First-principles data

TaWIr$_{6}$ (space group P4/mmm), neutral Ir$_\text{Ta}$ defect, supercell size: 32 atoms
functional: r²SCAN
density of electronic states g(E) within roughly 0.4 eV on either side of the Fermi level: 0.530 states/eV per atom

Ca$_{2}$NbPt$_{3}$Ge$_{4}$ (space group C222), In$_\text{Ge}$ defect (site 3 of 3), substituted fraction x = 1/12
functional: HSE
density of electronic states g(E) within roughly 0.4 eV on either side of the Fermi level: 0.357 states/eV per atom

NbSn$_{3}$S$_{7}$Se (space group P3m1)
functional: r2SCAN+SOC
density of electronic states g(E) within roughly 0.4 eV on either side of the Fermi level: 0.194 states/eV per atom

WMoRuNi (space group Pmmm), neutral W$_\text{Ni}$ defect, supercell size: 32 atoms
functional: r²SCAN
density of electronic states g(E) within roughly 0.4 eV on either side of the Fermi level: 0.675 states/eV per atom

ZrNi$_{4}$Ag (space group F$\bar{4}$3m)
functional: HSE
density of electronic states g(E) within roughly 0.4 eV on either side of the Fermi level: 0.416 states/eV per atom

Y$_{6}$ZnTe$_{2}$ (space group P$\bar{6}$2m), Se$_\text{Te}$ defect, substituted fraction x = 1/6
functional: r2SCAN+SOC
density of electronic states g(E) within roughly 0.4 eV on either side of the Fermi level: 1.166 states/eV per atom

Ta$_{3}$MoS$_{7}$Se (space group R3m), neutral Mo$_\text{i}$ defect, supercell size: 36 atoms
functional: rVV10
remark: doubtful: the cells may differ in a second way, such as a distortion that only some of them made, so their differences needn't come from the stated change
density of electronic states g(E) within roughly 0.4 eV on either side of the Fermi level: 0.595 states/eV per atom

LaYNiCu (space group Amm2), neutral V$_\text{Y}$ defect, supercell size: 24 atoms
functional: HISS
density of electronic states g(E) within roughly 0.4 eV on either side of the Fermi level: 0.622 states/eV per atom

FePt$_{3}$Ni$_{2}$ (space group Cmmm), neutral Ni$_\text{Fe}$ defect, supercell size: 36 atoms
functional: r²SCAN
density of electronic states g(E) within roughly 0.4 eV on either side of the Fermi level: 0.786 states/eV per atom
degree of spin polarisation around E$_{F}$: -57.16 %
net μ$_{spin}$ per cell: 35.57 μ_B
largest single-site spin moment (m$_{max}$): 3.440 μ_B

Ag$_{2}$Cu$_{3}$NiSn$_{2}$ (space group Pmm2), neutral Ni$_\text{Cu}$ defect (next to 4 Ag, 4 Cu and 4 Sn), supercell size: 32 atoms
functional: r2SCAN+rVV10
density of electronic states g(E) within roughly 0.4 eV on either side of the Fermi level: 0.360 states/eV per atom

La$_{5}$GeSe$_{4}$ (space group I4/m), neutral H$_\text{i}$ defect, supercell size: 30 atoms
functional: LDA
density of electronic states g(E) within roughly 0.4 eV on either side of the Fermi level: 0.416 states/eV per atom

MgHf$_{2}$C (space group R3m)
functional: HISS
density of electronic states g(E) within roughly 0.4 eV on either side of the Fermi level: 0.433 states/eV per atom